* a-SiO2, one H2O molecule, transition state at a single cell's bottleneck: centre to nearest atom of the empty glass 2.11 Å, shortest guest–glass separation H···O 1.79 Å: r2SCAN+rVV10 (remark: a learned potential made the glass) rigid-host harmonic ω_max of the guest 3820 1/cm, harmonic vibrational frequency of the guest's 2nd highest mode with the glass atoms frozen 3730 1/cm, harmonic vibrational frequency of the guest's 3rd highest mode with the glass atoms frozen 1570 1/cm, 4th highest harmonic frequency of the guest (host atoms fixed) 550 1/cm, 5th highest harmonic frequency of the guest (host atoms fixed) 440 1/cm, 6th highest harmonic frequency of the guest (host atoms fixed) 380 1/cm
* organosilicate glass (SiCOH) with two methyl groups to three Si (modelled as Si27C18O45H54), one He atom, at one cell's bottleneck, centred 2.15 Å from the nearest atom of the undisturbed glass, closest contact He to H 2.47 Å, at the transition state: r2SCAN+rVV10 (remark: the glass is a bond-switching model; the gas only turns or shifts at the saddle; a lower path may be missing) rigid-host harmonic ω_max of the guest 130 1/cm, harmonic vibrational frequency of the guest's 2nd highest mode with the glass atoms frozen 110 1/cm
* a-Si:H with 10 at.% H (H12Si108 model), one NO molecule, static geometry at the minimum-energy site of one simulation cell, centre 2.53 Å from the closest atom of the guest-free glass, closest contact N···Si = 2.02 Å: r2SCAN+rVV10 (remark: a learned potential made the glass; the search can miss sites where the gas takes an electron or reacts; for the intact gas, which may also react with the glass; the gas is partly an ion, which semilocal DFT favours) rigid-host harmonic ω_max of the guest 1470 1/cm, harmonic vibrational frequency of the guest's 2nd highest mode with the glass atoms frozen 370 1/cm, harmonic vibrational frequency of the guest's 3rd highest mode with the glass atoms frozen 240 1/cm, 4th highest harmonic frequency of the guest (host atoms fixed) 180 1/cm, 5th highest harmonic frequency of the guest (host atoms fixed) 140 1/cm, 6th highest harmonic frequency of the guest (host atoms fixed) 90 1/cm
* amorphous fluorinated silicon oxide (SiOF) with 7 at.% fluorine (simulation cell Si36F8O68), one HCl molecule, activated complex at the bottleneck of one simulation box, ring composition Si11O11, nearest atom of the unperturbed glass 2.2 Å from the center, minimum guest–host separation r(H···F) = 2.31 Å: r2SCAN+rVV10 (remark: the glass is a bond-switching model) rigid-host harmonic ω_max of the guest 2910 1/cm, harmonic vibrational frequency of the guest's 2nd highest mode with the glass atoms frozen 370 1/cm, harmonic vibrational frequency of the guest's 3rd highest mode with the glass atoms frozen 250 1/cm, 4th highest harmonic frequency of the guest (host atoms fixed) 210 1/cm, 5th highest harmonic frequency of the guest (host atoms fixed) 140 1/cm